{"compound": "polar orthorhombic (Pca21) HfO2 with Yb on 6.25% of the cation sites and compensating vacancies on 1.56% of the O sites", "system": "stress-free, one quasi-random Hf30Yb2O63 cell, lowest unconstrained path found for polarization reversal in 32 formula units", "method": "HSE06 on r²SCAN+rVV10 geometries", "remark": "not checked against measurements", "switching barrier Eb [meV per formula unit]": 62.6}
{"compound": "Σ7 (111) twist grain boundary in fcc Ir", "method": "LAK + Landauer transport", "remark": "the same calculation in r2SCAN missed its lab check", "RA product [fΩ m²]": 0.512, "electron reflection coefficient R (mean) [%]": 48.7, "Landauer conductance divided by cross-sectional area [×10¹⁵ S/m²]": 0.9524}
{"compound": "gas-phase reaction InI2 → InI + I", "method": "PBE0-D3(BJ)", "remark": "not checked against measurements", "bond dissociation enthalpy (BDE) at 298 K [kJ/mol]": 107.3, "entropy change of the reaction at 298 K and 1 bar [J/(mol K)]": 101}
{"compound": "reaction Ni(cyclo[C(CHCH3)CHCHCHCH])* → Ni* + cyclo[C(CHCH3)CHCHCHCH]* on Al/Ni-terminated NiAl(110) precovered with 2.1 I per nm²", "system": "surface cell area 0.94 nm²", "method": "r²SCAN+rVV10//rev-vdW-DF2", "remark": "this method puts whole depositions too far uphill", "reaction energy for separately adsorbed reactants and products [eV]": 0.69}
{"compound": "uncovered (111) face of CoSi2 with a terminal silicon–cobalt–silicon trilayer", "system": "surface Si atom (bonded to 3 Co and 3 Si, and to C of the adsorbate; 0.1 Å below the adsorbate-free surface's top heavy atom) beside intact adsorbed pyrrole, adsorbed at an areal density of 0.91/nm²", "method": "PBEsol ΔSCF on r²SCAN+rVV10 geometries", "remark": "its lab check passed, but had no case like this", "Fermi-referenced Si 2p3/2 XPS binding energy calibrated to a single measured peak [eV]": 99.40, "Si 2p3/2 binding energy shift relative to the substrate peak [eV]": -0.17}
{"compound": "interstitial H in amorphous In-Ga-Zn oxide (In:Ga:Zn = 5:1:6)", "system": "mean over sites", "method": "DFT-HSE06", "remark": "a learned potential made the glass; not checked against measurements; only 8 of 28 sites gave a value; in r2SCAN it would probably ionise first at some sites; a larger cell would probably lower r2SCAN's barrier at most sites", "lowest single-hop barrier from metal-bound H to hydroxyl, charge state -1 [eV]": 1.23}
{"compound": "B3-type AlN with cation-site occupancies of 8.33% Ca and 4.17% Ta", "system": "zero external stress, random alloy modelled by one Al42Ca4Ta2N48 SQS", "method": "r²SCAN+rVV10", "mean net Bader charge of Al [e]": 2.49, "mean net Bader charge of Ta [e]": 2.49, "mean net Bader charge of Ca [e]": 1.42, "mean net Bader charge of N [e]": -2.40}
{"compound": "c-Si (Fd-3m) at a substitutional Al doping level of 7.7×10²⁰ cm⁻³ (atomic fraction 1.56%)", "system": "periodic dopants in the neutral charge state, lattice vectors of the r2SCAN-relaxed undoped host, spin-orbit effects omitted", "method": "DFT-r2SCAN", "remark": "the same calculation in HSE06 missed its lab check", "hole optical mass [m_e]": 0.374, "bare plasma energy [eV]": 1.69}